DFT results

crystal; functional; remark; log10 P_rxn (per collision, T = 100 °C, high-pressure limit); log10 P_rxn (per collision, T = 200 °C, high-pressure limit); log10 P_rxn (per collision, T = 300 °C, high-pressure limit); log10 P_rxn (per collision, T = 400 °C, high-pressure limit)
the gas-phase ligand exchange MoCp(CO)2(NO) + AlH3 → MoH(CO)2(NO) + AlH2Cp; transition-state theory with Eckart tunneling on ωB97M-V//ωB97X-D3(BJ); "not checked against measurements; in ωB97M-V at 300 °C it's limited by the products' separation, so only an upper bound; one step's saddle wasn't found in DFT"; -29.2; -22.4; -18.0; -14.9